Calculated properties

According to DFT-r2SCAN, the Σ59 (3 3 10)[1-10] symmetric tilt grain boundary in bcc Nb (remark: not checked against measurements; may depend on the cell's size) has a W_sep referenced to bulk-cut surfaces after relaxation of 3.87 J m⁻². According to DFT-r2SCAN, the (211) twin boundary in rutile SnO2 (remark: not checked against measurements) has a W_sep referenced to bulk-cut surfaces after relaxation of 2.60 J m⁻² and a bulk cleavage energy on the grain boundary planes of 3.56 J m⁻². At the DFT-r2SCAN level, the Σ3 (111)[1-10] symmetric tilt grain boundary in rock-salt MgO (remark: not checked against measurements) shows a W_sep referenced to bulk-cut surfaces after relaxation of 10.80 J m⁻² and a bulk cleavage energy on the grain boundary planes of 11.49 J m⁻². According to DFT-r2SCAN, the Σ99 (771)[1-10] symmetric tilt grain boundary in diamond-cubic C (remark: not checked against measurements; a lower structure may exist) has a W_sep referenced to bulk-cut surfaces after relaxation of 7.82 J m⁻². According to DFT-r2SCAN, Sigma-3 (22-1)/(001)[1-10] asymmetric tilt grain boundary in face-centered cubic Au (remark: not checked against measurements) has a W_sep referenced to bulk-cut surfaces after relaxation of 1.76 J m⁻² and a bulk cleavage energy on the grain boundary planes of 2.03 J m⁻². According to DFT-r2SCAN, the (20-23)[1-210] symmetric tilt grain boundary in hcp Hf (remark: not checked against measurements) has a W_sep referenced to bulk-cut surfaces after relaxation of 3.27 J m⁻² and a bulk cleavage energy on the grain boundary planes of 4.07 J m⁻². According to DFT-r2SCAN, the Σ29 (730)[001] symmetric tilt grain boundary in diamond-cubic Si (remark: not checked against measurements) has a W_sep referenced to bulk-cut surfaces after relaxation of 2.79 J m⁻² and a bulk cleavage energy on the grain boundary planes of 3.36 J m⁻². According to DFT-r2SCAN, the Σ83 (119)[1-10] symmetric tilt grain boundary in rock-salt ZrN (remark: not checked against measurements) has a W_sep referenced to bulk-cut surfaces after relaxation of 1.48 J m⁻² and a bulk cleavage energy on the grain boundary planes of 3.65 J m⁻². According to DFT-r2SCAN, the Σ11 (110)/(-7 -7 12)[1-10] asymmetric tilt grain boundary in bcc W (remark: not checked against measurements) has a W_sep referenced to bulk-cut surfaces after relaxation of 4.56 J m⁻² and a bulk cleavage energy on the grain boundary planes of 7.35 J m⁻². According to DFT-r2SCAN, the (102) twin boundary in the monoclinic phase of HfO2 (remark: not checked against measurements) has a W_sep referenced to bulk-cut surfaces after relaxation of 2.18 J m⁻² and a bulk cleavage energy on the grain boundary planes of 3.19 J m⁻². At the DFT-r2SCAN level, the (30-34) twin boundary of WC (WC structure) (remark: not checked against measurements; a lower structure may exist) shows a W_sep referenced to bulk-cut surfaces after relaxation of 5.46 J m⁻². At the DFT-r2SCAN level, the (31-43) twin boundary in WC-type MoP (remark: not checked against measurements) shows a W_sep referenced to bulk-cut surfaces after relaxation of 2.71 J m⁻² and a bulk cleavage energy on the grain boundary planes of 4.51 J m⁻². According to DFT-r2SCAN, the (30-35) twin boundary in TaN of WC structure type (remark: not checked against measurements; a lower structure may exist) has a W_sep referenced to bulk-cut surfaces after relaxation of 4.67 J m⁻². According to DFT-r2SCAN, Sigma-3 (77-5)/(-1 -1 11)[1-10] asymmetric tilt grain boundary in face-centered cubic Ag (remark: not checked against measurements; may depend on the cell's size) has a W_sep referenced to bulk-cut surfaces after relaxation of 1.66 J m⁻². At the DFT-r2SCAN level, the Σ83 (119)[1-10] symmetric tilt grain boundary in rock-salt TiN (remark: not checked against measurements) shows a W_sep referenced to bulk-cut surfaces after relaxation of 1.56 J m⁻² and a bulk cleavage energy on the grain boundary planes of 3.81 J m⁻². At the DFT-r2SCAN level, Sigma-3 (55-7)/(-1-13)[1-10] asymmetric tilt grain boundary in face-centered cubic Al (remark: not checked against measurements; a lower structure may exist) shows a W_sep referenced to bulk-cut surfaces after relaxation of 1.57 J m⁻². At the DFT-r2SCAN level, the Σ17 (410)[001] symmetric tilt grain boundary in rock-salt HfN (remark: not checked against measurements) shows a W_sep referenced to bulk-cut surfaces after relaxation of 1.99 J m⁻² and a bulk cleavage energy on the grain boundary planes of 3.99 J m⁻². At the DFT-r2SCAN level, the (301)/[010] symmetric tilt GB of β-Sn (remark: not checked against measurements; r2SCAN puts another bulk phase lower; may depend on the cell's size) shows a W_sep referenced to bulk-cut surfaces after relaxation of 0.88 J m⁻². At the DFT-r2SCAN level, the Σ87 (11 -7 2)[11-2] symmetric tilt grain boundary in bcc Ta (remark: not checked against measurements; may depend on the cell's size) shows a W_sep referenced to bulk-cut surfaces after relaxation of 4.08 J m⁻². At the DFT-r2SCAN level, the Σ3 (7 7 -11)/(-5 -5 13)[1-10] asymmetric tilt grain boundary in fcc Rh (remark: not checked against measurements) shows a W_sep referenced to bulk-cut surfaces after relaxation of 4.04 J m⁻² and a bulk cleavage energy on the grain boundary planes of 5.20 J m⁻². According to DFT-r2SCAN, the Σ75 (7-51)[11-2] symmetric tilt grain boundary in diamond-cubic Ge (remark: not checked against measurements) has a W_sep referenced to bulk-cut surfaces after relaxation of 1.98 J m⁻² and a bulk cleavage energy on the grain boundary planes of 2.40 J m⁻². At the DFT-r2SCAN level, the (012) twin boundary in monoclinic ZrO2 (remark: not checked against measurements; a lower structure may exist; may depend on the cell's size) shows a W_sep referenced to bulk-cut surfaces after relaxation of 1.91 J m⁻². According to DFT-r2SCAN, the (30-37)[1-210] symmetric tilt grain boundary in hcp Ru (remark: not checked against measurements) has a W_sep referenced to bulk-cut surfaces after relaxation of 5.19 J m⁻² and a bulk cleavage energy on the grain boundary planes of 6.77 J m⁻². According to DFT-r2SCAN, the Σ13 (31-40)[0001] symmetric tilt grain boundary in hcp Re (remark: not checked against measurements) has a W_sep referenced to bulk-cut surfaces after relaxation of 5.11 J m⁻² and a bulk cleavage energy on the grain boundary planes of 6.64 J m⁻².